Calculated properties

WC predicts that an ultrathin sheet of TaSe2 (P63/mmc, no. 194) (1 layer) has a DOS at E_F of 0.906 states/eV per atom.
r²SCAN predicts that FeTi2S2Se2(110) surface (C2/m, no. 12) (9.7 Å film) (remark: doubtful) has a DOS at E_F of 0.660 states/eV per atom.